Simulation summary

| Formula | Symmetry | Case | Method | Remark | Result |
|---|---|---|---|---|---|
| Sc2PbHfO6 | No. 31 | - | hybrid DFT (HSE06) | - | theoretical band gap Eg 4.4 eV |
| In2GaAl3N6 | No. 156 | under 10 GPa pressure | HSE06@PBE | - | theoretical smallest direct gap 2.300 eV |
| ScCu2InO4 | P-3m1 | - | HSEsol | - | theoretical band gap Eg 1.9 eV |
| GeGa2Te4 | No. 166 | - | DFT (LDA) | - | enthalpy of formation -0.2 eV per atom |
| Al5P2As3 | R3m | +1% biaxial strain in the (0001) plane, other dimensions held | PET-OMat-S (machine-learned potential) | - | elastic strain energy 2.415 meV atom⁻¹; direction-averaged in-plane stress σip (positive for tension) 1.714 GPa |
| gallium-II | No. 220 | -0.5% biaxial strain parallel to (111) | PET-OMAD-S (machine-learned potential) | - | elastic strain energy -1.096 meV atom⁻¹; direction-averaged in-plane stress σip (positive for tension) 0.260 GPa |
| ScSbSe2Te | No. 160 | - | PBE+D3(BJ) | doubtful | relative permittivity εr (electronic contribution, averaged over directions) 16.56; polarization-averaged long-wavelength refractive index 4.069 |
| Ga4P3As | No. 38 | - | DFT (PBEsol) | doubtful: it includes the strain energy of another functional's geometry | enthalpy of formation -0.4 eV per atom |